| Formula | Space group | Theory | Remark | Enthalpy of formation [eV per atom] |
|---|---|---|---|---|
| ScTaP | P4/nmm, No. 129 | TPSS | - | -0.95 |
| Al6NP2As3 | P3m1, No. 156 | PET-OMat-S (machine-learned potential) | - | -0.48 |
| YSc2In3Te4S2 | C2 | MACE-MPA-0 (machine-learned potential) | - | -1.06 |
| Y4GaAs5 | Imm2, No. 44 | DFT-HSE06 | doubtful: it includes the strain energy of another functional's geometry | -1.03 |
| Sc6Si2TeSe3 | C2, No. 5 | DFT-PBEsol | doubtful: it relaxed to a cell whose proportions differ from the given one's by over 8% | -1.33 |
| Cs2KRuH6 | Fm-3m, No. 225 | DFT-PBEsol | - | -0.16 |
| Mg4Zn4S5Se3 | P3m1 | SCAN+rVV10 | doubtful: it includes the strain energy of another functional's geometry | -1.21 |
| Pb4GeSe2Te3 | R3m, No. 160 | DFT-r2SCAN | - | -0.46 |
| ZrNbMoCu | F-43m | DFT-HSE06 | - | 0.05 |
| Zr2AgAl2 | P4/mbm, No. 127 | AM05 | doubtful: it includes the strain energy of another functional's geometry | -0.39 |
| LaYCu2 | Fm-3m, No. 225 | MS-B86bl | doubtful: it includes the strain energy of another functional's geometry | -0.17 |
| TaNb2C | P6_3/mmc, No. 194 | MACE-MPA-0 (machine-learned potential) | - | -0.30 |
| Mg2Zn3O5 | I4/mmm | DFT (LDA) | doubtful: it includes the strain energy of another functional's geometry | -2.18 |
| Pt4SiP | R-3m, No. 166 | DFT-PBEsol | - | -0.50 |
| PbLaS2F | P4/nmm | PET-MAD-S 1.6 (machine-learned potential) | - | -2.09 |
| CsTaAs2 | I-42d, No. 122 | rSCAN | - | -0.38 |
| Ca2N2H | C2/c | DFT-PBEsol | - | -0.71 |
| RbKAs2F8 | C2 | DFT-PBEsol | - | -2.41 |
| TiMoCN | R-3m, No. 166 | PET-OMAD-S (machine-learned potential) | - | -0.81 |
| pyrite-type SiN2 | - | rev-vdW-DF2 | doubtful: it includes the strain energy of another functional's geometry | -0.71 |
| Mg4PtAu3Sb4 | P-43m, No. 215 | DFT-r2SCAN | - | -0.59 |
| Ga2AlBP4 | P3m1, No. 156 | DFT-PBEsol | - | -0.25 |
| Sc2CuGa3 | P3m1, No. 156 | DFT-HSE06 | - | -0.63 |
| HfWMo2Te8 | C2, No. 5 | SCAN | doubtful: it includes the strain energy of another functional's geometry | -0.25 |
| Na2HgBr2I2 | P1 | PET-OMat-S (machine-learned potential) | - | -1.07 |
| Mg7ZnGe4 | P-43m | PET-OMAD-S (machine-learned potential) | - | -0.23 |
| Ga2PBi | I-42d | DFT-PBEsol | - | -0.13 |
| Ti2VAg | P4_2/mmc, No. 131 | DFT-HSE06 | - | 0.19 |
| Sn5ZnS3Se3 | R3 | DFT-PBEsol | - | -0.29 |
| In4AlGaN4Sb2 | P1, No. 1 | DFT-PBEsol | - | -0.07 |
| InBiTe2 | C2/m, No. 12 | DFT-PBEsol | - | -0.12 |
| CoCuPd8 | Cmmm, No. 65 | PET-OMat-S (machine-learned potential) | - | -0.01 |